Calculated properties

Crystal  Symmetry  Functional  Result  expt.
rhombohedral MnTcO3  R32  HSE06  theoretical least direct gap 2.67 eV; density 5.96 g/cm³  -
ferroelectric sodium nitrite  -  HSE06  theoretical band gap 4.40 eV  optical gap 3.14 eV (single crystal, 298 K, approximate, optical absorption edge)